{"formula": "an N vacancy near the interface of SiO2 on Si3N4", "case": "0.7 Å into the amorphous Si3N4 from interface 1, at a site bonded to 3 Si", "xc": "TASK", "remark": "one site in one model; a metastable level in HSE06; the same calculation in HSE06 missed its lab check", "thermodynamic charge-state transition energy (0/-1) measured from the valence band top of amorphous Si₃N₄ [eV]": 2.53}